Computed values

CoNiPd2 (space group P4/mmm) was studied in DFT-r2SCAN, where its absorptive part ε$_{2}$ of the interband dielectric function averaged from 800 to 2500 nm equals 32.
Within DFT-r2SCAN, BiCu$_{4}$SrP$_{2}$ (space group #123) is found to have an absorptive part ε$_{2}$ of the interband dielectric function averaged from 800 to 2500 nm of 25.
Ba$_{2}$Ag$_{4}$GeBi$_{3}$ (space group #115) was studied in r2SCAN+rVV10, where its absorptive part ε$_{2}$ of the interband dielectric function averaged from 800 to 2500 nm equals 19.
Within DFT-r2SCAN, Hf$_{2}$Si (dihafnium silicide) (space group #194) is found to have an absorptive part ε$_{2}$ of the interband dielectric function averaged from 800 to 2500 nm of 51.
Hf3Cu4Si4 (space group Immm) was studied in DFT-r2SCAN, where its absorptive part ε$_{2}$ of the interband dielectric function averaged from 800 to 2500 nm equals 24.
Within DFT-r2SCAN, Ir$_{3}$Rh$_{2}$Mo$_{4}$ (space group #12) is found to have an absorptive part ε$_{2}$ of the interband dielectric function averaged from 800 to 2500 nm of 73.
Within DFT-r2SCAN, Zn$_{4}$ScY$_{3}$ (space group #166) is found to have an absorptive part ε$_{2}$ of the interband dielectric function averaged from 800 to 2500 nm of 14.
Within DFT-r2SCAN, Al$_{2}$ZnCu$_{4}$Mg (space group #123) is found to have an absorptive part ε$_{2}$ of the interband dielectric function averaged from 800 to 2500 nm of 8.3.
Sc3AuC (space group P-6) was studied in DFT-r2SCAN, where its absorptive part ε$_{2}$ of the interband dielectric function averaged from 800 to 2500 nm equals 23.
GaRuSc (space group #189) was studied in DFT-r2SCAN, where its absorptive part ε$_{2}$ of the interband dielectric function averaged from 800 to 2500 nm equals 44.
TiVMn2 (space group P4/mmm) was studied in DFT-r2SCAN, where its absorptive part ε$_{2}$ of the interband dielectric function averaged from 800 to 2500 nm equals 39.
Within DFT-r2SCAN, Pd8In2As (space group P4/mmm) is found to have an absorptive part ε$_{2}$ of the interband dielectric function averaged from 800 to 2500 nm of 42.
Within DFT-r2SCAN, Hf5CuPb3 (space group P63/mcm) is found to have an absorptive part ε$_{2}$ of the interband dielectric function averaged from 800 to 2500 nm of 29.
Within DFT-r2SCAN, Sn$_{2}$PdCa (space group #63) is found to have an absorptive part ε$_{2}$ of the interband dielectric function averaged from 800 to 2500 nm of 22.
Within r2SCAN+rVV10, Ag$_{2}$Ba$_{3}$P$_{4}$ (space group #12) is found to have an absorptive part ε$_{2}$ of the interband dielectric function averaged from 800 to 2500 nm of 11.
Within DFT-r2SCAN, Pd$_{12}$TiMg$_{3}$ (space group #123) is found to have an absorptive part ε$_{2}$ of the interband dielectric function averaged from 800 to 2500 nm of 41.
Pd$_{6}$NiTi$_{2}$ (space group #69) was studied in DFT-r2SCAN, where its absorptive part ε$_{2}$ of the interband dielectric function averaged from 800 to 2500 nm equals 43.
Au$_{4}$Cu$_{3}$Mg (space group #51) was studied in DFT-r2SCAN, where its absorptive part ε$_{2}$ of the interband dielectric function averaged from 800 to 2500 nm equals 40.
Within DFT-r2SCAN, BaRh2Si (space group Pmmn) is found to have an absorptive part ε$_{2}$ of the interband dielectric function averaged from 800 to 2500 nm of 27.
Within DFT-r2SCAN, Pd$_{8}$ScSb$_{2}$ (space group #71) is found to have an absorptive part ε$_{2}$ of the interband dielectric function averaged from 800 to 2500 nm of 38.
Within DFT-r2SCAN, Sn$_{2}$PdRh$_{2}$ (space group #127) is found to have an absorptive part ε$_{2}$ of the interband dielectric function averaged from 800 to 2500 nm of 28.
Within DFT-r2SCAN, Sc3RhGa2AlGe2 (space group Amm2) is found to have an absorptive part ε$_{2}$ of the interband dielectric function averaged from 800 to 2500 nm of 17.
AlNbZrC (space group #186) was studied in DFT-r2SCAN, where its absorptive part ε$_{2}$ of the interband dielectric function averaged from 800 to 2500 nm equals 25.
Within DFT-r2SCAN, Al$_{5}$CuSc (space group #123) is found to have an absorptive part ε$_{2}$ of the interband dielectric function averaged from 800 to 2500 nm of 31.